DFT results

formula  symmetry  case  functional  density of states within about 0.2 eV of the Fermi level [states/eV per atom]  spin polarisation near the Fermi level [%]  largest spin moment on one atom [μB]
FeCoPdNi  Pmmm  -3% uniaxial strain along [100]  PBE+D2  0.688  -58.99  2.886